Calculated properties

HISS run on o-HfO2 (space group Pca2_1), tantalum incorporated on the hafnium sublattice (TaHf), overall spin moment 2 μB when the defect charge is -1, 1 μB when it is -2 (remark: one charge is never the lowest (negative U); such values missed their lab check) finished: lattice relaxation energy in charge state -1, starting from the relaxed structure of charge state -2 = 1.97 eV, S (q = -1, from the q = -2 geometry) = 78, effective phonon energy ħΩ in charge state -1, along the -1/-2 configuration coordinate = 23 meV, effective phonon energy ħΩ in charge state -2, along the -1/-2 configuration coordinate = 23 meV, FWHM at 0 K of the luminescence from hole capture by a centre of charge -2 = 0.48 eV
PBE0-D3(BJ)//ωB97X-D3(BJ) run on gas-phase reaction MoO2Br2 + B(OH)(OSiH3)2 → MoO(OB(OSiH3)2)(OH)Br2, second reactant: a molecular model of boron's hydroxyl; surface modeled: silica (remark: not checked against measurements; part of the path wasn't followed, so the barrier may be higher) finished: singlet TS enthalpy relative to isolated reactants (T = 298 K) = 76.9 kJ mol⁻¹
HSE06-D3(BJ)//r2SCAN+rVV10 run on 4H-SiC(000-1), otherwise H-terminated, reaction Cl* → Cl(g) (desorption of a radical) at a surface C atom, H on an adjacent C, 0.98 nm² surface cell (remark: not checked against measurements) finished: ΔE_des = 3.78 eV
PBEsol ΔSCF on HSE06 geometries run on relaxed-Si0.25Ge0.75(001)/SiO2 heterostructure, Si atom (bonded to 2 O at 1.62 to 1.65 Å, 1 Si at 2.37 Å and 1 Ge at 2.46 Å; 1.0 Å into the Si0.25Ge0.75 from the interface) in a stack (remark: atoms' shifts narrowly missed their lab check; one small model of the interface; the alloy is an ordered stand-in; the frozen core made Si's shifts 12% too large in test molecules) finished: Si 2p chemical shift from the average binding energy in the bulk-like region of the Si0.25Ge0.75 = 1.70 eV, initial-state component of the silicon 2p chemical shift from the mean peak position inside the Si0.25Ge0.75 = 1.04 eV, screening contribution to the Si 2p binding energy shift relative to the average in the Si0.25Ge0.75 interior = 0.66 eV
G₀W₀@r2SCAN + r2SCAN relaxation energies run on macedonite (O3PbTi), copper incorporated on the titanium sublattice (CuTi) (remark: less sure for a partly filled d or f shell; the host's gap is unsure; a doubtful quasiparticle; not converged with the cell's size; not checked against measurements) finished: transition level ε(−2/−3) measured from the VBM = 3.06 eV
r2SCAN+rVV10 run on antipolar orthorhombic (Pbca) ZrO2 with Ge on 6.25% of the cation sites, stress-free, one quasi-random Zr30Ge2O64 cell finished: mean Ge charge state from Bader partitioning, positive for electron loss = 2.49 e, mean Zr charge state from Bader partitioning, positive for electron loss = 2.69 e, mean O charge state from Bader partitioning, positive for electron loss = -1.34 e
ωB97M-V//PBE0-D3(BJ) run on gas-phase reaction LaCl3(OMe2) → LaCl3 + Me2O (remark: not checked against measurements) finished: bond dissociation enthalpy, ΔH_298 = 113.8 kJ mol⁻¹, Gibbs free energy of reaction at 298 K and 1 bar = 71 kJ mol⁻¹, Gibbs free energy of reaction at 500 K and 1 bar = 39 kJ mol⁻¹, Gibbs free energy of reaction at 700 K and 1 bar = 7 kJ mol⁻¹
rev-vdW-DF2 run on CCC/Mo(110) finished: closest C(ads)–Mo(surf) contact = 2.08 angstrom, C–C bond distance in the adsorbate = 1.40 angstrom
ωB97M-V/SMD//B3LYP-D4 run on aqueous etch step in which H2O breaks the Si-O bond of SiH(OH)2-OSiH3 (a cluster representing HSQ), associative pathway in pure water, 3 extra explicit H2O (remark: this method missed its lab check) finished: Eel(reactant complex) − Eel(separated reactants) = -39.5 kJ mol⁻¹, electronic energy change from the isolated reactants to the first TS (silicon–oxygen bond formation and 2 hydrogen transfers) = 25.8 kJ mol⁻¹, adduct-intermediate electronic energy measured from the reactants at infinite separation = 21.1 kJ mol⁻¹, electronic energy ΔEel of the second TS (H transfer with rupture of the Si–O bond) referenced to the infinitely separated reactants = 22.6 kJ mol⁻¹, ΔE_elec of the product complex vs. separated reactants = -26.9 kJ mol⁻¹
a collision-limit estimate on ωB97M(2)//PBE0-D3(BJ) run on gas-phase reaction TaF5(NH3) → TaF5 + NH3 (remark: not checked against measurements) finished: log10 of an upper bound on the high-pressure rate constant in s⁻¹ at 200 °C = 2.9, log10 of an upper bound on the high-pressure rate constant in s⁻¹ at 300 °C = 5.4, log10 of an upper bound on the high-pressure rate constant in s⁻¹ at 400 °C = 7.1
LDA run on orthorhombic Pca2_1 ZrO2 with Gd and Ti on 6.25% and 3.12% of the cation sites and compensating V_O on 1.56% of the O sites, stress-free, Zr29Gd2TiO63 SQS supercell, one configuration (remark: not checked against measurements; uncertain, as one strain is very soft) finished: bulk modulus (Voigt–Reuss–Hill average) = 221 GPa, Hill-averaged shear modulus = 98 GPa
scalar-relativistic PBE0 run on an isolated pair of neutral V and Ag atoms, lowest electronic state found, spin-unrestricted (remark: unlike r2SCAN's) finished: number of unpaired electrons (nα − nβ) at r = 0.6 Å = 4